According to TASK, ordered GaSe0.75S0.25 (space group P6_3mc) (+1.2% isotropic strain within the (0001) plane) has a calculated Eg (direct) of 2.053 eV.

According to HSE06, RbCaSbI6 (space group P312) (remark: without LO-TO splitting) has a highest-frequency Γ mode without LO–TO splitting of 184 cm⁻¹.

At the SG4 level, TaWSi2C4 (space group P3m1) shows a N(E) within ~0.2 eV of EF of 0.300 states/eV per atom.

According to r²SCAN, NbW2Ir3 (space group P4/mmm) has a ρab (phonon-limited, 300 K) of 9.338 μΩ-cm, a phonon-limited resistivity along the c axis at 300 K of 14.57 μΩ-cm, an EPC constant λ of 0.485 and an electronic mean free path ℓ at 300 K of 9.041 nm.

According to r²SCAN, ZnSiAs2 (space group R3m) has a unit-cell edge length a of 3.956 Å, a unit-cell parameter c of 19.28 Å, a ρ of 4.638 g cm⁻³, a mean nearest-neighbour (NN) spacing of 2.355 Å, a smallest first-neighbour distance of silicon of 2.283 Å and a longest Si–neighbour distance in the first coordination sphere of 2.486 Å. Experimentally, ZnSiAs2 (chalcopyrite, I-42d) has a density of 4.7 g/cm³.

According to HSE06, Sr2PdAg (space group R3m) has a lowest zone-center optical phonon frequency (negative if imaginary) of 60.99 cm⁻¹.

According to r²SCAN, Li2AlBS4 (space group I-4) has a cell volume per atom of 17 Å³ per atom.

According to BEEF-vdW, CuAl3As2Te2 (space group P-4m2) (remark: without LO-TO splitting) has a highest-frequency Γ mode without LO–TO splitting of 363 cm⁻¹.